Computed values

r2SCAN run on Sc3Zr3RuBi2 (P-62m) finished: volume-specific absorption cross-section σ_abs/V of a small sphere in H₂O (400–700 nm) = 14 μm²/μm³, volume-specific absorption cross-section σ_abs/V of a small sphere in H₂O (700–1350 nm) = 5.6 μm²/μm³
r2SCAN run on Sr₂YPt₄Ge₃ (#115) finished: volume-specific absorption cross-section σ_abs/V of a small sphere in H₂O (400–700 nm) = 20 μm²/μm³, volume-specific absorption cross-section σ_abs/V of a small sphere in H₂O (700–1350 nm) = 8.9 μm²/μm³
r2SCAN run on Au₆AlBi (#123) finished: volume-specific absorption cross-section σ_abs/V of a small sphere in H₂O (400–700 nm) = 17 μm²/μm³, volume-specific absorption cross-section σ_abs/V of a small sphere in H₂O (700–1350 nm) = 2.9 μm²/μm³
r2SCAN run on LaRhGa₄ (#63) finished: volume-specific absorption cross-section σ_abs/V of a small sphere in H₂O (400–700 nm) = 16 μm²/μm³, volume-specific absorption cross-section σ_abs/V of a small sphere in H₂O (700–1350 nm) = 3.9 μm²/μm³
r2SCAN run on PrZnGa (#194) finished: volume-specific absorption cross-section σ_abs/V of a small sphere in H₂O (400–700 nm) = 17 μm²/μm³, volume-specific absorption cross-section σ_abs/V of a small sphere in H₂O (700–1350 nm) = 7.2 μm²/μm³
r2SCAN run on Ca2LaPt2 (P21/m) finished: volume-specific absorption cross-section σ_abs/V of a small sphere in H₂O (400–700 nm) = 24 μm²/μm³, volume-specific absorption cross-section σ_abs/V of a small sphere in H₂O (700–1350 nm) = 7.7 μm²/μm³
r²SCAN+rVV10 run on SrAgTe₂ (#139) finished: volume-specific absorption cross-section σ_abs/V of a small sphere in H₂O (400–700 nm) = 10 μm²/μm³, volume-specific absorption cross-section σ_abs/V of a small sphere in H₂O (700–1350 nm) = 17 μm²/μm³
r2SCAN run on Ni₂Pt (#63) finished: volume-specific absorption cross-section σ_abs/V of a small sphere in H₂O (400–700 nm) = 13 μm²/μm³, volume-specific absorption cross-section σ_abs/V of a small sphere in H₂O (700–1350 nm) = 3.1 μm²/μm³
r2SCAN run on Sc₄MgNi₅ (#123) finished: volume-specific absorption cross-section σ_abs/V of a small sphere in H₂O (400–700 nm) = 21 μm²/μm³, volume-specific absorption cross-section σ_abs/V of a small sphere in H₂O (700–1350 nm) = 7.6 μm²/μm³
r2SCAN run on Mg2RuGe (P63/mmc) finished: volume-specific absorption cross-section σ_abs/V of a small sphere in H₂O (400–700 nm) = 22 μm²/μm³, volume-specific absorption cross-section σ_abs/V of a small sphere in H₂O (700–1350 nm) = 7.0 μm²/μm³
r2SCAN run on BaPt₂In₂ (#139) finished: volume-specific absorption cross-section σ_abs/V of a small sphere in H₂O (400–700 nm) = 24 μm²/μm³, volume-specific absorption cross-section σ_abs/V of a small sphere in H₂O (700–1350 nm) = 6.5 μm²/μm³
r2SCAN run on Mg3Rh4B2 (P2/m) finished: volume-specific absorption cross-section σ_abs/V of a small sphere in H₂O (400–700 nm) = 19 μm²/μm³, volume-specific absorption cross-section σ_abs/V of a small sphere in H₂O (700–1350 nm) = 6.2 μm²/μm³
r²SCAN+rVV10 run on AuRhTe₄ (#10) finished: volume-specific absorption cross-section σ_abs/V of a small sphere in H₂O (400–700 nm) = 13 μm²/μm³, volume-specific absorption cross-section σ_abs/V of a small sphere in H₂O (700–1350 nm) = 3.1 μm²/μm³
r2SCAN run on YZr₂Ga (#63) finished: volume-specific absorption cross-section σ_abs/V of a small sphere in H₂O (400–700 nm) = 18 μm²/μm³, volume-specific absorption cross-section σ_abs/V of a small sphere in H₂O (700–1350 nm) = 5.3 μm²/μm³
r2SCAN run on ZrSi₂ (#62) finished: volume-specific absorption cross-section σ_abs/V of a small sphere in H₂O (400–700 nm) = 10 μm²/μm³, volume-specific absorption cross-section σ_abs/V of a small sphere in H₂O (700–1350 nm) = 3.9 μm²/μm³
r2SCAN run on W finished: volume-specific absorption cross-section σ_abs/V of a small sphere in H₂O (400–700 nm) = 11 μm²/μm³, volume-specific absorption cross-section σ_abs/V of a small sphere in H₂O (700–1350 nm) = 5.6 μm²/μm³
r2SCAN run on YIrP (#198) finished: volume-specific absorption cross-section σ_abs/V of a small sphere in H₂O (400–700 nm) = 13 μm²/μm³, volume-specific absorption cross-section σ_abs/V of a small sphere in H₂O (700–1350 nm) = 4.6 μm²/μm³
r²SCAN+rVV10 run on NbNiS₂ (#14) finished: volume-specific absorption cross-section σ_abs/V of a small sphere in H₂O (400–700 nm) = 12 μm²/μm³, volume-specific absorption cross-section σ_abs/V of a small sphere in H₂O (700–1350 nm) = 4.5 μm²/μm³
r2SCAN run on Ti3Cu2Ga (P4/mmm) finished: volume-specific absorption cross-section σ_abs/V of a small sphere in H₂O (400–700 nm) = 16 μm²/μm³, volume-specific absorption cross-section σ_abs/V of a small sphere in H₂O (700–1350 nm) = 6.4 μm²/μm³
r2SCAN run on BaAu₂In₂ (#62) finished: volume-specific absorption cross-section σ_abs/V of a small sphere in H₂O (400–700 nm) = 25 μm²/μm³, volume-specific absorption cross-section σ_abs/V of a small sphere in H₂O (700–1350 nm) = 4.7 μm²/μm³
r2SCAN run on Zr₆MoPd (#139) finished: volume-specific absorption cross-section σ_abs/V of a small sphere in H₂O (400–700 nm) = 13 μm²/μm³, volume-specific absorption cross-section σ_abs/V of a small sphere in H₂O (700–1350 nm) = 4.4 μm²/μm³
r2SCAN run on LiCa₄Ag₃ (#25) finished: volume-specific absorption cross-section σ_abs/V of a small sphere in H₂O (400–700 nm) = 58 μm²/μm³, volume-specific absorption cross-section σ_abs/V of a small sphere in H₂O (700–1350 nm) = 4.3 μm²/μm³
r2SCAN run on La₃Cu₂Si₃ (#63) finished: volume-specific absorption cross-section σ_abs/V of a small sphere in H₂O (400–700 nm) = 16 μm²/μm³, volume-specific absorption cross-section σ_abs/V of a small sphere in H₂O (700–1350 nm) = 5.8 μm²/μm³
r2SCAN run on YNi₆As₄ (#187) finished: volume-specific absorption cross-section σ_abs/V of a small sphere in H₂O (400–700 nm) = 16 μm²/μm³, volume-specific absorption cross-section σ_abs/V of a small sphere in H₂O (700–1350 nm) = 7.4 μm²/μm³